Calculated properties

ordered In₀.₇₅Ga₀.₂₅N (space group R3m) by PET-MAD-S 1.6+D3(BJ) (machine-learned potential) -> atomic volume 14.4 Å³ per atom
Ta2AsP (space group Imm2), (010) surface, 3.4 Å film by DFT (PBE) -> surface energy per unit area 1.74 J m-2
NiSi₂ (nickel disilicide) (space group I4/mcm), (100) facet, 8.2 Å film by DFT (PBEsol) -> average distance from each atom to its closest neighbor 2.324 Å, slab thickness between the outermost nuclei 7.053 Å, minimum distance between any two atoms 2.315 Å
BeCd3S2Se2 (space group P3m1), neutral S-on-Se antisite (next to 3 Be and 1 Cd), 32-atom cell, from the pure elements by r2SCAN meta-GGA -> defect formation enthalpy ΔHf 0.04 eV
ordered In₀.₅Ga₀.₅AlSe₃ (space group P1) by DFT (PBEsol) -> enthalpy of formation -0.66 eV per atom
ordered Ge₀.₇₅Sn₀.₂₅ (space group P3m1), (112̄0) facet, 8.3 Å film, hydrogen-capped by WC -> EA 3.32 eV
Si₄H, freestanding sheet by HSE06@PBE -> computed E_gap 1.62 eV
ordered Ca₀.₇₅Sr₀.₂₅ (space group Pm3̄m), (111) facet, 12.9 Å film by DFT (PBEsol) -> surface energy per unit area 0.47 J m-2